Computed values

gas-phase reaction ZrI(NMe2)3 → Zr(NMe2)3 + I
functional: PBE0-D3(BJ)
remark: not checked against measurements
BDE at 298 K: 384.4 kJ/mol
ΔrS(298 K, 1 bar): 138 J/(mol K)

molecular O₂ interstitial defect in amorphous InZnO (In/Zn = 1/3), at a site beside a void where it rests at charge 0 as a triplet O2 molecule, with O bonded to Zn at 2.23 Å, and O bonded to In at 2.48 Å
functional: HSE06
remark: a learned potential made the glass; not checked against measurements, and a related check on crystals missed; one site in one model
U_eff: 1.04 eV